According to DFT (r2SCAN), an H atom (neighbours In at 2.02 Å (which has 5 O), Ga at 2.13 Å (5 O); nearest O at 2.24 and 2.34 Å) with the most spin in its sphere at interstitial H (charge 0; as H on metal; nearest metals In at 2.0 Å, Ga at 2.1 Å, Ga at 2.7 Å, Ga at 2.7 Å and In at 2.8 Å) in amorphous InGaZnO4 (cooled at 3 K/ps) (remark: a learned potential made the glass; the structure isn't a minimum in HSE06; this form is never the stable one in HSE06) has an isotropic hyperfine coupling a_iso(¹H) of 1087 MHz, a ¹H hyperfine coupling tensor principal component (smallest in magnitude) of 1082 MHz, a ¹H hyperfine coupling tensor principal component (intermediate in magnitude) of 1085 MHz and a ¹H hyperfine interaction along the principal axis of strongest coupling of 1094 MHz.